Computed values

InGaZnO4 in the amorphous phase, O atom (bonded to 2 In, 1 Ga and 1 Zn; to 1 In, 1 Ga and 1 Zn without the defect; 3.99 Å from the defect) at an O vacancy holding one H (charge -1; as H on metal; the missing O was bonded to 1 In, 2 Ga and 1 Zn; nearest metals Ga at 2.0 Å, Zn at 2.0 Å, Ga at 2.2 Å, In at 2.4 Å and Zn at 3.3 Å)
functional: r2SCAN
remark: such values missed their lab check; a learned potential made the glass; it may ionize in a larger cell; metals trap two of the electrons, and in HSE06 such forms are almost never as stable as charge +1
¹⁷O quadrupole coupling constant (C_Q): 3.01 MHz
quadrupolar asymmetry parameter ηQ: 0.82